Computed values

Formula  Space group  Functional  Result
Y2Pt3InAl4  P-4m2  DFT-r2SCAN  average Bader charge of Y 1.77 e; average Bader charge of Pt -3.18 e; average Bader charge of In -0.62 e; average Bader charge of Al 1.65 e
Sr3Ag3Al2  Pnma  DFT-r2SCAN  average Bader charge of Sr 1.32 e; average Bader charge of Ag -1.55 e; average Bader charge of Al 0.35 e
Ni6Cu5Si  Cmmm  DFT-r2SCAN  average Bader charge of Ni -0.12 e; average Bader charge of Cu 0.04 e; average Bader charge of Si 0.52 e
Na2CoGeO4  Pc  r2SCAN+U  average Bader charge of Na 0.87 e; average Bader charge of Co 1.33 e; average Bader charge of Ge 2.41 e; average Bader charge of O -1.37 e
HfRu6Ga5  Cmmm  DFT-r2SCAN  average Bader charge of Hf 1.65 e; average Bader charge of Ru -0.66 e; average Bader charge of Ga 0.46 e
VFeRh4Zn2  P4/mmm  DFT-r2SCAN  average Bader charge of V 1.29 e; average Bader charge of Fe 0.74 e; average Bader charge of Rh -0.69 e; average Bader charge of Zn 0.37 e
ScHfRu  Amm2  DFT-r2SCAN  average Bader charge of Sc 1.34 e; average Bader charge of Hf 0.68 e; average Bader charge of Ru -2.02 e
Ru2CrAl  P4/mmm  DFT-r2SCAN  average Bader charge of Ru -1.46 e; average Bader charge of Cr 0.89 e; average Bader charge of Al 2.04 e